[GGA-PBEsol] CdHg2ZnTeS3 (Cm): volume = 25.6 Å^3/atom